DFT results

* Ni3SiO5 (space group C2/m): r2SCAN+U magnetization M 0.0 μB/atom
* NiTe (space group R3m): DFT-r2SCAN magnetization M 0.0 μB/atom
* CuUO₂Cl₄ (space group P-1): DFT-r2SCAN (remark: the magnetic order is undecided) magnetization M 0.1 μB/atom
* Zr₁₃Pd₁₁Cu₂Pb₁₃ (space group P1): DFT-r2SCAN magnetization M 0.0 μB/atom
* K₂HfSi₃O₉ (space group P6₃/m): DFT-HSE06 magnetization M 0.0 μB/atom
* MgBe₂N₂ (space group P-3m1): DFT-r2SCAN magnetization M 0.0 μB/atom
* Rb₃Bi₂(PO₄)₃ (space group Ia-3d): DFT-r2SCAN magnetization M 0.0 μB/atom
* NbO(PO4) (space group Pca21): DFT-r2SCAN magnetization M 0.0 μB/atom
* ThTa₂₆C₂₇ (space group Fm-3m): DFT-r2SCAN magnetization M 0.0 μB/atom
* BeCo23O24 (space group P1): r2SCAN+U (remark: the magnetic order is undecided) magnetization M 0.1 μB/atom
* ThTaN₃ (space group Pmn2₁): DFT-PBEsol magnetization M 0.0 μB/atom
* Cu₅Te₄ (space group R-3m): r2SCAN+rVV10 magnetization M 0.0 μB/atom
* TaAsO₄ (space group P2₁/c): DFT-r2SCAN magnetization M 0.0 μB/atom
* Cs₅Sc₄O₈ (space group Cmmm): r2SCAN+rVV10 magnetization M 0.0 μB/atom
* KSc₁₁Se₁₆ (space group R-3m): DFT-r2SCAN magnetization M 0.0 μB/atom
* Ba₂La₃Al₂O₉ (space group I4/mmm): DFT-r2SCAN magnetization M 0.0 μB/atom
* La₂O(O₂)₂ (space group C2/c): DFT-r2SCAN magnetization M 0.0 μB/atom
* InZr₂S₃ (space group P-6m2): DFT-r2SCAN (remark: the magnetic order is undecided) magnetization M 0.1 μB/atom
* La₃Bi₅O₈I₈ (space group Cmm2): r2SCAN+rVV10 magnetization M 0.0 μB/atom
* BiTaO₃ (space group Fd-3m): DFT-r2SCAN magnetization M 0.0 μB/atom
* SrSnTe2 (space group Pmn21): DFT-r2SCAN magnetization M 0.0 μB/atom
* LuAgS₂ (space group P3m1): DFT-HSE06 magnetization M 0.0 μB/atom
* ZrO₂ (space group P-3m1): r2SCAN+rVV10 magnetization M 0.0 μB/atom
* Ti₄CrC₅ (space group I4/m): DFT-r2SCAN magnetization M 0.0 μB/atom